With transition-state theory on r2SCAN+rVV10, we obtain for the reaction [C4H9S]* + Ru(cymene)(chd) → [C4H9S]Ru(cymene)* + chd (Ru(cymene)(chd) = (1,3-cyclohexadiene)(p-cymene)ruthenium) at a full inhibitor layer of butanethiol (bound by BuSH → C4H9S* + ½ H2; 5.6 per nm²) on clean TiN(100) (1.78 nm² cell, gas at 10 Pa) (remark: not checked against measurements; from a constrained structure, not a true saddle; its electronic state is in doubt; the final products' energy is unknown; the reference layer relaxed to a lower form; with estimated vibrations) a common logarithm of the net per-site reaction rate in s⁻¹ at 150 °C, competition from other reactions ignored of -74.1, a common logarithm of the net per-site reaction rate in s⁻¹ at 250 °C, competition from other reactions ignored of -60.4 and a common logarithm of the net per-site reaction rate in s⁻¹ at 350 °C, competition from other reactions ignored of -51.1.
Calculations on the reaction O-[C4H12NSi]* + MoCl5 → O-MoCl4* + [C4H12NSi]Cl at a full inhibitor layer of bis(dimethylamino)dimethylsilane (bound by SiMe2(NMe2)2 + H* → SiC4H12N* + C2H7N; 1.8 per nm²) on amorphous Al2O3 with 7.2 OH/nm² (1.11 nm² cell, gas at 10 Pa) with transition-state theory on r2SCAN+rVV10 (remark: not checked against measurements; an unconfirmed saddle; one patch of a glass that a learned potential made; other bonds change too; the slab has a lower form; with estimated vibrations) yield a common logarithm of the net per-site reaction rate in s⁻¹ at 250 °C, competition from other reactions ignored of -5.3, a common logarithm of the net per-site reaction rate in s⁻¹ at 400 °C, competition from other reactions ignored of -4.4 and a common logarithm of the net per-site reaction rate in s⁻¹ at 550 °C, competition from other reactions ignored of -3.8.
Calculations on the reaction MoO2Cl2 → MoO2Cl* + Cl* on bare β-Mo2N(001) (1.44 nm² cell, gas at 10 Pa) with transition-state theory on rev-vdW-DF2//r2SCAN+rVV10 (remark: this method missed its lab check on sticking probabilities; its electronic state is in doubt; r2SCAN+rVV10's magnetism here may be an artefact; the product can fall back, so it assumes a further step that takes 1 s; the slab has a lower form) yield a common logarithm of the net per-site reaction rate in s⁻¹ at 150 °C, competition from other reactions ignored of -3.4, a common logarithm of the net per-site reaction rate in s⁻¹ at 250 °C, competition from other reactions ignored of -2.6, a common logarithm of the net per-site reaction rate in s⁻¹ at 350 °C, competition from other reactions ignored of -2.1 and a common logarithm of the net per-site reaction rate in s⁻¹ at 450 °C, competition from other reactions ignored of -1.7.
Calculations on the reaction Ru(tmm)(CO)3 → Ru(tmm)(CO)2* + CO (Ru(tmm)(CO)3 = tricarbonyl(trimethylenemethane)ruthenium) at a full inhibitor layer of butylphosphonic acid (bound by BuPO3H2 → PC4H10O3* + H*; 2.8 per nm²), less one molecule per cell, on w-CoO(0001) with a bridging OH density of 5.7 × 10¹⁴ cm⁻² (Co native oxide model) (1.40 nm² cell, gas at 10 Pa) with transition-state theory on HSE06-D3(BJ)//r2SCAN+rVV10 (remark: not checked against measurements; a product has no bond to the surface, and might desorb; an unconfirmed saddle; the separated products may be too high; with estimated vibrations) yield a common logarithm of the net per-site reaction rate in s⁻¹ at 150 °C, competition from other reactions ignored of -11.4, a common logarithm of the net per-site reaction rate in s⁻¹ at 250 °C, competition from other reactions ignored of -9.3 and a common logarithm of the net per-site reaction rate in s⁻¹ at 350 °C, competition from other reactions ignored of -7.8.
With transition-state theory on optB88-vdW//r2SCAN+rVV10, we obtain for the reaction Ru(tmm)(CO)3 → Ru(tmm)(CO)2* + CO* (Ru(tmm)(CO)3 = tricarbonyl(trimethylenemethane)ruthenium) at a full inhibitor layer of (3-aminopropyl)triethoxysilane (bound by APTES → SiC9H22NO3* + ½ H2; 1.3 per nm²), less one molecule per cell, on bare (0001) face of ruthenium (1.57 nm² cell, gas at 10 Pa) (remark: not checked against measurements; from a constrained structure, not a true saddle; with estimated vibrations) a common logarithm of the net per-site reaction rate in s⁻¹ at 150 °C, competition from other reactions ignored of 4.2, a common logarithm of the net per-site reaction rate in s⁻¹ at 250 °C, competition from other reactions ignored of 4.2 and a common logarithm of the net per-site reaction rate in s⁻¹ at 350 °C, competition from other reactions ignored of 4.1.
With transition-state theory on rev-vdW-DF2//r2SCAN+rVV10, we obtain for the reaction HfCl4 → HfCl3* + Cl* at a full inhibitor layer of isopropanol (bound by iPrOH → C3H7O* + ½ H2; 3.4 per nm²), less one molecule per cell, on bare Cu(111) (1.48 nm² cell, gas at 10 Pa) (remark: not checked against measurements; a lower path may exist; the product can fall back, so it assumes a further step that takes 1 s; with estimated vibrations) a common logarithm of the net per-site reaction rate in s⁻¹ at 150 °C, competition from other reactions ignored of -6.9, a common logarithm of the net per-site reaction rate in s⁻¹ at 250 °C, competition from other reactions ignored of -7.9 and a common logarithm of the net per-site reaction rate in s⁻¹ at 350 °C, competition from other reactions ignored of -8.6.
With transition-state theory on HSE06-D3(BJ)//r2SCAN+rVV10, we obtain for the reaction O-[C3H9Si]* + MoCl5 → O-MoCl4* + [C3H9Si]Cl at a full inhibitor layer of (dimethylamino)trimethylsilane (bound by SiMe3(NMe2) + H* → SiC3H9* + C2H7N; 2.7 per nm²), less one molecule per cell, on amorphous MoO3 with 4.1 OH per nm² (a model of molybdenum's native oxide) (1.46 nm² cell, gas at 10 Pa) (remark: not checked against measurements; a product has no bond to the surface, and might desorb; a surface atom is drawn up, over an unknown barrier; its electronic state is in doubt; may be too low, as electrons probably enter the slab's coarsely sampled conduction band; one patch of a glass that a learned potential made; other bonds change too; with estimated vibrations) a common logarithm of the net per-site reaction rate in s⁻¹ at 250 °C, competition from other reactions ignored of -18.5, a common logarithm of the net per-site reaction rate in s⁻¹ at 400 °C, competition from other reactions ignored of -14.5 and a common logarithm of the net per-site reaction rate in s⁻¹ at 550 °C, competition from other reactions ignored of -11.9.
With transition-state theory on ωB97M-V//r2SCAN+rVV10, we obtain for the reaction O-H* + LaCp3 → O-La(C5H5)2* + CpH (LaCp3 = tris(cyclopentadienyl)lanthanum) at a full inhibitor layer of (dimethylamino)trimethylsilane (bound by SiMe3(NMe2) + H* → SiC3H9* + C2H7N; 2.8 per nm²) on amorphous SiO2 with 4.1 OH per nm² (1.45 nm² cell, gas at 10 Pa) (remark: not checked against measurements; a spectator ligand has slipped on or left its metal; one patch of a glass that a learned potential made; the slab has a lower form; with estimated vibrations) a common logarithm of the net per-site reaction rate in s⁻¹ at 150 °C, competition from other reactions ignored of -27.0, a common logarithm of the net per-site reaction rate in s⁻¹ at 250 °C, competition from other reactions ignored of -22.2 and a common logarithm of the net per-site reaction rate in s⁻¹ at 350 °C, competition from other reactions ignored of -18.9.
With transition-state theory on rev-vdW-DF2//r2SCAN+rVV10, we obtain for the reaction Ru(chd)(CO)3 → RuC9H8O3* (in which its C bonds to the surface's O; Ru(chd)(CO)3 = tricarbonyl(1,3-cyclohexadiene)ruthenium) on disordered RuO2 layer on Ru(0001), with 3.8 OH per nm² (a model of ruthenium's native oxide) (1.57 nm² cell, gas at 10 Pa) (remark: this method missed its lab check on sticking probabilities; a lower, reacted state exists; its electronic state is in doubt; one patch of a glass that a learned potential made; the product can fall back, so it assumes a further step that takes 1 s) a common logarithm of the net per-site reaction rate in s⁻¹ at 150 °C, competition from other reactions ignored of -3.1, a common logarithm of the net per-site reaction rate in s⁻¹ at 250 °C, competition from other reactions ignored of -5.6, a common logarithm of the net per-site reaction rate in s⁻¹ at 350 °C, competition from other reactions ignored of -7.2 and a common logarithm of the net per-site reaction rate in s⁻¹ at 450 °C, competition from other reactions ignored of -8.4.
Calculations on the reaction O-H* + HfCp(OMe)3 → O-Hf(OMe)3* + CpH (HfCp(OMe)3 = (cyclopentadienyl)trimethoxohafnium) at a full inhibitor layer of (dimethylamino)trimethylsilane (bound by SiMe3(NMe2) + H* → SiC3H9* + C2H7N; 2.5 per nm²) on amorphous HfO2 with 6.7 OH per nm² (1.19 nm² cell, gas at 10 Pa) with transition-state theory on HSE06-D3(BJ)//r2SCAN+rVV10 (remark: not checked against measurements; one patch of a glass that a learned potential made; with estimated vibrations) yield a common logarithm of the net per-site reaction rate in s⁻¹ at 150 °C, competition from other reactions ignored of -22.9, a common logarithm of the net per-site reaction rate in s⁻¹ at 250 °C, competition from other reactions ignored of -19.9 and a common logarithm of the net per-site reaction rate in s⁻¹ at 350 °C, competition from other reactions ignored of -17.9.
Calculations on the reaction Ru(tmm)(CO)3 → C7H5O3Ru* + H* (by C-H scission; Ru(tmm)(CO)3 = tricarbonyl(trimethylenemethane)ruthenium) at a full inhibitor layer of ethanol (bound by EtOH → C2H5O* + ½ H2; 5.4 per nm²), less one molecule per cell, on bare Co(0001) (1.47 nm² cell, gas at 10 Pa) with transition-state theory on rev-vdW-DF2//r2SCAN+rVV10 (remark: not checked against measurements; assumes that the H is carried off; from a constrained structure, not a true saddle; the inhibitors move aside, over an unknown barrier; the reference layer relaxed to a lower form; the top may be a constrained point on the way into the layer; with estimated vibrations) yield a common logarithm of the net per-site reaction rate in s⁻¹ at 150 °C, competition from other reactions ignored of -7.5, a common logarithm of the net per-site reaction rate in s⁻¹ at 250 °C, competition from other reactions ignored of -6.3 and a common logarithm of the net per-site reaction rate in s⁻¹ at 350 °C, competition from other reactions ignored of -5.5.
With transition-state theory on optB88-vdW//r2SCAN+rVV10, we obtain for the reaction WCl5 → WCl4* + Cl* at a full inhibitor layer of aniline (bound by aniline → C6H6N* + ½ H2; 2.7 per nm²) on bare (110) face of tungsten (1.48 nm² cell, gas at 10 Pa) (remark: not checked against measurements; may include the layer's own decomposition; other bonds change too; the adsorbed precursor is ionized, so this holds only at about one per cell; the product can fall back, so it assumes a further step that takes 1 s; with estimated vibrations) a common logarithm of the net per-site reaction rate in s⁻¹ at 250 °C, competition from other reactions ignored of 4.1.